Computed values

[r²SCAN with HSE06's shift] Sn0.08Se0.92 glass (remark: a learned potential made the glass; this method failed a lab check: Tauc gap, between like materials): computed Tauc gap = 1.34 eV
[r²SCAN with HSE06's shift] Ge0.43Te0.38Se0.19 glass (remark: a learned potential made the glass; this method failed a lab check: Tauc gap, between like materials): computed Tauc gap = 0.542 eV
[r²SCAN with HSE06's shift] Si0.47Se0.53 glass (remark: a learned potential made the glass; this method failed a lab check: Tauc gap, between like materials): computed Tauc gap = 1.96 eV
[r²SCAN with HSE06's shift] Zr0.36Hf0.26Al0.23Y0.15O1.81 glass (remark: a learned potential made the glass): computed Tauc gap = 5.44 eV, n(633 nm) = 2.002
[r²SCAN with HSE06's shift] aluminum magnesium oxynitride glass (Mg/(Al+Mg) = 0.25, N/(N+O) = 0.24) (remark: a learned potential made the glass): computed Tauc gap = 4.25 eV, n(633 nm) = 1.767
[r²SCAN with HSE06's shift] Zr0.5Al0.34Hf0.16O1.83 glass (remark: a learned potential made the glass): computed Tauc gap = 5.26 eV, n(633 nm) = 2.051
[r²SCAN with HSE06's shift] Ti0.63Nb0.3Ta0.07O2.185 glass (remark: a learned potential made the glass): computed Tauc gap = 4.05 eV, n(633 nm) = 2.358
[r²SCAN with HSE06's shift] Ge0.13Sb0.08Te0.79 glass (remark: a learned potential made the glass; this method failed a lab check: Tauc gap, between like materials): computed Tauc gap = 0.565 eV
[r²SCAN with HSE06's shift] Si–Se–S glass (30 at.% Si, 40 at.% Se and 30 at.% S) (remark: a learned potential made the glass; this method failed a lab check: Tauc gap, between like materials): computed Tauc gap = 2.63 eV
[r²SCAN with HSE06's shift] Al0.4Nb0.38Hf0.22O1.99 glass (remark: a learned potential made the glass): computed Tauc gap = 4.41 eV, n(633 nm) = 2.011
[r²SCAN with HSE06's shift] Ba0.39Al0.31Hf0.3O1.455 glass (remark: a learned potential made the glass): computed Tauc gap = 5.34 eV, n(633 nm) = 1.826
[r²SCAN with HSE06's shift] hafnium silicon strontium oxynitride glass (Si/(Hf+Si+Sr) = 0.18, Sr/(Hf+Si+Sr) = 0.16, N/(N+O) = 0.32) (remark: a learned potential made the glass): computed Tauc gap = 3.71 eV, n(633 nm) = 2.149